{"compound": "monoclinic Nb4VCr2N7", "space_group": "C2/m, #12", "method": "PBEsol", "remark": "doubtful", "mean density of states in a window of roughly ±0.4 eV centred on EF [states/eV per atom]": 0.508, "spin polarisation near the Fermi level [%]": -3.15, "largest atomic spin magnetic moment [Bohr magnetons]": 1.773}